{"compound": "Cu", "space_group": "#225", "system": "W_Cu-N_i pair, 3.15 Å pair in a 108-site cell, 3 host atoms common to both first shells, N–Cu coordination number 6", "method": "RPBE on rescaled r²SCAN geometries", "remark": "not checked against measurements", "E_bind (> 0 attractive, < 0 repulsive) [eV]": -0.159}
{"compound": "a-Si3N4 surface bearing 4.3 NH2 groups and 4.3 NH groups per nm²", "system": "reaction [CH3O3S]* + HfCp(NMe2)3 → NMe2* + [CH3O3S]Hf(C5H5)(NMe2)2 (HfCp(NMe2)3 = (cyclopentadienyl)tris(dimethylamido)hafnium) at a full inhibitor layer of methanesulfonic acid (bound by MeSO3H + NH2* → CH3SO3* + NH3; 3.4 per nm²), A = 1.16 nm², P = 10 Pa", "method": "transition-state theory on HSE06-D3(BJ)//r²SCAN+rVV10", "remark": "not checked against measurements; from a constrained structure, not a true saddle; its edge-sharing tetrahedra may be unusually reactive; one patch of a glass that a learned potential made; the slab has a lower form; with estimated vibrations", "log k (base 10, k in s⁻¹) for the surface reaction from the adsorbed state at 250 °C": -29.2}
{"compound": "gaseous MoCl4(NH2)", "system": "name: amidotetrachloromolybdenum", "method": "r²SCAN-D4//ωB97X-D3(BJ)", "remark": "not checked against measurements", "vertical IE [eV]": 8.74, "adiabatic ionization energy (AIE) [eV]": 8.68, "vertical EA [eV]": 3.08, "electron affinity (adiabatic) [eV]": 3.43, "negative-ion vertical detachment energy [eV]": 3.53}
{"compound": "the gas-phase dissociative ionization e⁻ + ZrEtCl3 → ZrCl3 + C2H5⁺ + 2 e⁻", "method": "r²SCAN-D4//ωB97X-D3(BJ)", "remark": "not checked against measurements", "thermochemical threshold Eth(0 K) [eV]": 10.93}
{"compound": "Si(110), with one H on each top Si atom", "system": "etch step (*Si)(*SiH)2SiH + H2O(g) + H2O(g) → (*Si)(*SiH)SiH(OH) + *SiH2 + H2O(g) (H2O breaking the Si-Si chain bond, with a second H2O as the proton's relay), 1.25 nm² cell", "method": "r²SCAN+rVV10", "lower limit on the imaginary-mode frequency νi at the saddle point [1/cm]": 489}
{"compound": "amorphous SiO2 surface bearing 4.1 OH groups per nm²", "system": "reaction O-H* + BCl3 → O-BCl2* + HCl, A = 1.45 nm², P = 10 Pa", "method": "transition-state theory on HSE06-D3(BJ)//r²SCAN+rVV10", "remark": "r2SCAN+rVV10 missed its lab check on sticking probabilities; one patch of a glass that a learned potential made; the slab has a lower form", "log10 of the net turnover frequency in s⁻¹ at 150 °C, neglecting competing reactions": 4.4, "log10 of the net turnover frequency in s⁻¹ at 250 °C, neglecting competing reactions": 4.2, "log10 of the net turnover frequency in s⁻¹ at 350 °C, neglecting competing reactions": 3.7, "log10 of the net turnover frequency in s⁻¹ at 450 °C, neglecting competing reactions": 3.3}
{"compound": "H3PO4-assisted hydrolysis of the Si–N bond in the silicon nitride cluster model Si(NH2)F2-NHSiH3 in aqueous solution", "system": "plus 3 explicit H2O, etchant conc. 1 M, proceeding associatively", "method": "r²SCAN-D4/SMD//B3LYP-D4", "remark": "this method missed its lab check; probably overstates the barrier, as another protonated group would leave first; ωB97M-V's Si-N barriers are far below those from measured etch rates", "Gibbs free energy barrier at 25 °C (largest rise from the reactants or any preceding minimum) [kJ mol⁻¹]": 58.8, "log10(k_Eyring/s⁻¹) per bond at 25 °C with 1 mol/L etchant": 2.5}
{"compound": "CHC/CoSi2(110), Co/Si-terminated surface", "system": "supercell area of 1.21 nm²", "method": "rev-vdW-DF2", "remark": "the surface itself rearranges", "work function for an areal density of 13.2 adsorbates per nm² [eV]": 3.03, "Bader net charge per adsorbed species (mean) at 13.2/nm² [e]": -1.33}
{"compound": "aqueous-phase germanium–silicon bond oxidation of Ge(OSiH3)(SiH3)2-SiH3 (a model cluster for SiGe covered by its native oxide) with H2O2 as the oxidant", "system": "3 more waters included explicitly, 1 mol dm⁻³ etchant, oxidation proceeds stepwise", "method": "PBE0-D3(BJ)/SMD//B3LYP-D4", "remark": "this method missed its lab check; in ωB97M-V/SMD it lies below a neighboring minimum, so is no barrier from that side", "free energy of TS1 (Si–O formation with H transfer) relative to the isolated reactants at 25 °C [kJ mol⁻¹]": 64.5}
{"compound": "restructured pre-fluorinated w-ZnO(10-10) carrying F, after O-to-F exchange of 4.5 O nm⁻² at 2 F per O removed", "system": "removal of one surface atom as ZnF2(g), 1.34 nm² supercell", "method": "RPBE//r²SCAN+rVV10", "remark": "not checked against measurements; a rebuilt layer, which a real surface needn't reach; an upper bound", "ΔE_removal at the most favorable site found, with any ligands drawn from the surface [eV]": 1.36}
{"compound": "gaseous Sc(SH)3", "method": "PBE0-D3(BJ)", "d_Sc-S (central atom-ligand bond) [Å]": 2.382, "intrinsic atomic orbital (IAO) charge of the central Sc atom [e]": 1.22, "q(Sc) of the central atom from Bader analysis [e]": 1.89}
{"compound": "non-crystalline InGaZnO4", "system": "Zn atom (bonded to 4 O and 1 H; to 5 O without the defect; 1.94 Å from the defect) at an O vacancy holding one H (charge +1; as H on metal; the missing O was bonded to 1 In, 1 Ga and 2 Zn; nearest metals Ga at 1.9 Å, Zn at 2.3 Å, Zn at 2.4 Å, In at 2.5 Å and Zn at 3.2 Å)", "method": "r²SCAN", "remark": "such values missed their lab check; a learned potential made the glass", "⁶⁷Zn quadrupole coupling constant (C_Q) [MHz]": -22.2, "EFG tensor asymmetry": 0.75}
{"compound": "wurtzite BeO", "space_group": "#186", "system": "magnesium substitutional on beryllium, neutral defect, directionally averaged", "method": "r²SCAN + T-matrix and Boltzmann transport", "remark": "this method missed its lab check", "critical defect density nc for a 10% loss of lattice thermal conductivity (LTC) at 300 K [per cm³]": 1.1e+19, "critical defect density nc for a 50% loss of lattice thermal conductivity (LTC) at 300 K [per cm³]": 1.4e+20}
{"compound": "scission by HF(aq) with H3PO4(aq) of the Si–N bond in the Si(NH2)2F-NHSiH3 cluster model of SiN_x", "system": "extra explicit H2O: 3, etchant: 1 mol/L, preassociated, mechanism: associative", "method": "ωB97M-V/SMD//B3LYP-D4", "remark": "this method missed its lab check; probably overstates the barrier, as another protonated group would leave first; ωB97M-V's Si-N barriers are far below those from measured etch rates", "Gibbs free energy barrier at 25 °C (largest rise from the reactants or any preceding minimum) [kJ mol⁻¹]": 38.1, "log10 of the pseudo-first-order Eyring rate constant per bond in s⁻¹ at 25 °C and 1 mol/L preassociated etchant": 6.1}
{"compound": "In-Ga-Zn oxide (amorphous, 2:2:1 metal atomic ratio)", "system": "O atom (bonded to 1 In, 1 Ga and 2 Zn; 3.70 Å from the defect) at interstitial H (charge -1; as a hydroxyl; nearest metals Zn at 2.4 Å, In at 2.7 Å, In at 2.8 Å, Ga at 2.9 Å and In at 3.1 Å)", "method": "HSE06 on r²SCAN geometries", "remark": "such values missed their lab check; a learned potential made the glass; metals trap two of the electrons, and in HSE06 such forms are almost never as stable as charge +1", "¹⁷O quadrupolar coupling constant C_Q [MHz]": 4.01}
{"compound": "Y-substituted polar orthorhombic HfO2 with Y on 6.25% of cation sites, having compensating vacancies on 1.56% and uncompensated vacancies on 1.56% of its O sites", "system": "zero stress, one Hf30Y2O62 special quasirandom structure (SQS)", "method": "r²SCAN", "remark": "not checked against measurements", "unit-cell parameter a [Å]": 5.256, "unit-cell edge b [Å]": 5.042, "c-axis lattice constant [Å]": 5.081}